- ordered Hf0.5Zr0.5Co2 (No. 216), 1 + 1 superlattice: PET-OMat-S (machine-learned potential) bulk modulus 165 GPa